Q: What does r2SCAN give for an O atom (bonded to 1 In, 1 Ga and 1 Zn; 3.76 Å from the defect) at interstitial H (charge -1; as H on metal; nearest metals In at 1.9 Å, In at 2.0 Å, Zn at 3.3 Å, Zn at 3.3 Å and Ga at 3.3 Å) in amorphous InGaZnO4 (remark: such values missed their lab check; a learned potential made the glass; usually not the lowest form at this charge)?
A: The C_Q (e²qQ/h) of ¹⁷O is 6.07 MHz and the quadrupolar asymmetry is 0.62.